Calculated properties

Crystal & Space group & System & Theory & Remark & Work function [eV] \\
\hline
FeCuO & No. 129 & nanosheet, 1 layer & HSE06 & not the ground state; doubtful & 4.16 \\
(100) MgAg2Cu surface & No. 139 & 4.0 Å film & HSE03 & doubtful & 3.89 \\
(100) YTi2Rh2 surface & No. 139 & 4.2 Å film & r2SCAN & - & 3.85 \\
Heusler HfPd2Sn & Fm-3m & (110) surface, 9.2 Å film & HSE06 & - & 4.26 \\
scandium monogermanide & - & thin (001)-oriented layer, about 10 Å thick, with Y for the outermost Sc & r2SCAN & - & 2.69 \\
(001) Rh3Ni2CuAl6 surface & No. 12 & 18.7 Å film & HLE17 & - & 5.34 \\
(010) La6PS5 surface & No. 12 & 18.6 Å film & PBEsol & - & 2.26 \\
(100) Hf2B3 surface & No. 63 & 3.4 Å film & r2SCAN & - & 4.16 \\
(10-10) Mg3Ir2CuIn3 surface & No. 189 & 13.2 Å film & r2SCAN & - & 4.15 \\
(010) YWO4 surface & No. 65 & 10.3 Å film & LDA & - & 4.27 \\
(110) UAu2Al2 surface & No. 67 & 4.3 Å film & HSE03 & not the ground state & 4.12 \\
Cu2Sn3 & - & thin (0001)-oriented layer, about 13 Å thick, with Al for the outermost Sn & PBEsol & - & 4.20 \\
(101) ScMo2Al4 surface & No. 139 & 4.1 Å film & r2SCAN & - & 4.57 \\
(100) ordered LaP0.2As0.8 surface & No. 71 & 8.6 Å film & LDA & - & 3.43 \\
Ti2MoAu & P4/mmm & (110) surface, 6.8 Å film & HSEsol & - & 4.38 \\
Au8InSn2 & C2/m & (001) surface, 19.3 Å film & r2SCAN & doubtful: the cells may differ in a second way, such as a distortion that only some of them made, so their differences needn't come from the stated change & 4.57 \\